Computed values

Calculations on In₂O₃ (Ia-3) at a substitutional Se doping level of 1.9×10²¹/cm³ (4.17% of O positions) (neutral dopants in a periodic supercell, undoped r2SCAN lattice parameters, without SOC) with HSE06 on r2SCAN geometries (remark: not checked against measurements) yield a theoretical mean energy of the lowest impurity band in the gap (above the valence band edge) of 0.47 eV, a theoretical bottom of the lowest impurity band in the gap (above the valence band edge) of 0.32 eV, a theoretical top of the lowest impurity band in the gap (above the valence band edge) of 0.63 eV, a filling of the lowest impurity band in the gap of 100 %, a share on Se of the lowest impurity band in the gap of 29 % and a share on Se's neighbors of the lowest impurity band in the gap of 10 %.